Simulation summary

1. Mn-Pd-Au-Ni compound MnPdAu₄Ni₆ (Pmm2): BEEF-vdW (remark: doubtful: it includes the strain energy of another functional's geometry) energy of mixing from MnPd5Ni6 and MnAu5Ni6 in the Pmm2 structure -9.309 meV/atom